First-principles data

Formula  Symmetry  System  Functional  Remark  Result
(10-10)-oriented KIBr2 surface  R-3m  9.1 Å thick  PBEsol  -  electron affinity (EA) 4.40 eV
BeZn3Se3S  R3m  -  OFR2  -  hole effective mass m_h* harmonically averaged over directions 0.361 m0; mixing enthalpy with respect to P-43m BeZn3Se4 and P-43m BeZn3S4 8.225 meV per atom
CdGaNO  Pca21  -  HISS  -  theoretical energy band gap 2.34 eV
(001)-oriented Sc2SiSe surface  Cmcm  7.4 Å thick  mBEEF  doubtful: the average over energy may be far from the value at the Fermi level itself, and can even change the other way  electronic DOS in a window of about ±0.2 eV centered on the Fermi energy 0.676 states/eV per atom
awaruite (Ni3Fe)  -  substitutional Au impurity at the Ni site (AuNi), sublattice concentration 1/24  rev-vdW-DF2  -  electronic DOS in a window of about ±0.4 eV centered on the Fermi energy 0.974 states/eV per atom; spin polarization near E_F -63.47 %; total spin magnetic moment of the cell 36.72 μB; largest local magnetic moment (spin contribution) 2.859 μB
(11-20)-oriented HfZrCSb surface  P-3m1  8.5 Å thick  HSE06  -  WF 3.96 eV
(100)-oriented BaMgAg surface  I4/mmm  7.1 Å thick  PBEsol  -  electronic DOS in a window of about ±0.2 eV centered on the Fermi energy 0.698 states/eV per atom
two-layer pseudowollastonite (CaSiO3)  C2/c  Zr substituting for Ca (site 2 of 2), 1 in 6  r²SCAN  -  theoretical largest gap near E_F 4.901 eV; theoretical E_LUMO − E_HOMO 0.246 eV
FrZnAs  P-6m2  substitutional Ga impurity at the Zn site (GaZn), sublattice concentration 1/12  HSE06  -  ΔE_sub 0.79 eV
Y5Si3  P6_3/mcm  -  OFR2  -  electronic DOS in a window of about ±0.4 eV centered on the Fermi energy 0.619 states/eV per atom
FeCo2Ga  Fm-3m  Al substituting for Ga, 1 in 8  r²SCAN  -  ΔE_sub -0.56 eV
(10-10)-oriented CaMgSc2Zn4 surface  R-3m  6.8 Å thick  HSE06  doubtful: it includes the strain energy of another functional's geometry  specific surface energy 1.13 J m⁻²